First-principles data

When trigonal Ti2SeS2Te (#156) is calculated with PBE+D3(BJ), the theoretical VBM–CBM gap is 0.00 eV.

When Ag2PdSn (Pmmn) is calculated with PBEsol, the mean atomic volume is 17.2 Å³/atom.